DFT results

r2SCAN+rVV10 gives polar Pca2₁ ZrO2 containing La on 6.25% of cation sites together with compensating O-site vacancies on 1.56% of O sites ((111) film at -1% biaxial strain, one quasi-random Zr30La2O63 cell) an effective coordination number around La of 6.6, a mean bond length at La sites of 2.389 angstrom, an effective coordination number around Zr of 6.6, a mean bond length at Zr sites of 2.138 angstrom, an effective coordination number around O of 3.3 and a mean bond length at O sites of 2.143 angstrom.